DFT results

Si₃₀C₁₀O₅₅H₃₀ model of organosilicate glass (SiCOH) with a methyl-to-silicon ratio of 1:3, reaction Si-O + CH3OH → Si-OCH3 + H-O of one molecule with one Si-O bond, precursor state, intact molecule beside a representative 1.6 Å bond in a 147° Si–O–Si bridge, target Si bound to 4 O, departing O to 2 Si | r2SCAN+rVV10 (remark: the glass is a bond-switching model) | internuclear distance r between the attacked silicon and the leaving oxygen: 1.60 Å | distance from the molecule-derived O to the attacked Si site: 3.57 Å | interatomic distance between the reacting molecule's O and the migrating H: 0.97 Å | d(O_leaving–H_transferred): 2.56 Å
CaMgSi₂O₆ with an amorphous structure, reaction Si-O + HF → Si-F + H-O of one molecule with one Si-O bond, one Si–O site (1.62 Å) chosen for a low transition state, Si attacked and bonded to 4 O, O leaving and bonded to 1 Si and 2 Mg at 110° and 120° to the bond, measured in the product | r2SCAN+rVV10 (remark: a learned potential made the glass; other bonds change too; the attacked bond doesn't fully break) | internuclear distance r between the attacked silicon and the leaving oxygen: 1.72 Å | distance from the molecule-derived F to the attacked Si site: 1.83 Å | interatomic distance between the reacting molecule's F and the migrating H: 2.06 Å | d(O_leaving–H_transferred): 0.98 Å
Hf₂Si₂O₅N₂ with an amorphous structure, reaction Si-O + HBr → Si-Br + H-O of one molecule with one Si-O bond, at one 1.6 Å bond picked for a low transition state and for a low product, with the attacked Si bonded to 3 O and 1 N, and the leaving O to 1 Si and 1 Hf at an angle of 137° to the bond, at the transition state | r2SCAN+rVV10 (remark: a learned potential made the glass; the highest of 2 saddles; the attacked bond doesn't fully break) | internuclear distance r between the attacked silicon and the leaving oxygen: 1.71 Å | distance from the molecule-derived Br to the attacked Si site: 2.81 Å | interatomic distance between the reacting molecule's Br and the migrating H: 2.00 Å | d(O_leaving–H_transferred): 1.02 Å
non-crystalline SiO₂ with 1 mol of OH per 6 mol of Si (simulation cell Si₃₆O₇₅H₆), reaction Si-OH + CH3OH → Si-OCH3 + H2O of one molecule with one Si-OH bond, at one 1.61 Å bond picked for a low transition state, with the attacked Si bonded to 4 O, and the leaving O to 1 H and 1 Si at an angle of 121° to the bond, with the molecule beside it, before it reacts | r2SCAN+rVV10 (remark: the glass is a bond-switching model) | internuclear distance r between the attacked silicon and the leaving oxygen: 1.61 Å | distance from the molecule-derived O to the attacked Si site: 3.10 Å | interatomic distance between the reacting molecule's O and the migrating H: 0.97 Å | d(O_leaving–H_transferred): 2.60 Å
amorphous SiOCN network in which 11% of the atoms are hydrogen (simulation cell Si₄₀O₄₀N₁₈C₁₀H₁₄), reaction Si-O + HBr → Si-Br + H-O of one molecule with one Si-O bond, selected typical bond: 1.62 Å, target Si coordination: 3 O and 1 N, leaving O coordination: 2 Si, bond angle at that O: 120°, reported for the reaction's final state | r2SCAN+rVV10 (remark: the glass is a bond-switching model; the attacked bond doesn't fully break) | internuclear distance r between the attacked silicon and the leaving oxygen: 1.80 Å | distance from the molecule-derived Br to the attacked Si site: 2.46 Å | interatomic distance between the reacting molecule's Br and the migrating H: 3.75 Å | d(O_leaving–H_transferred): 0.99 Å
compacted SiO₂ glass, reaction Si-O + HCl → Si-Cl + H-O of one molecule with one Si-O bond, reactant state with the molecule at the site, one scissile bond of 1.65 Å picked for a low-energy TS, attacked Si centre bearing 4 O, departing O bearing 2 Si at 116° to the scissile bond | r2SCAN+rVV10 (remark: the glass is a bond-switching model) | internuclear distance r between the attacked silicon and the leaving oxygen: 1.65 Å | distance from the molecule-derived Cl to the attacked Si site: 3.60 Å | interatomic distance between the reacting molecule's Cl and the migrating H: 1.29 Å | d(O_leaving–H_transferred): 2.82 Å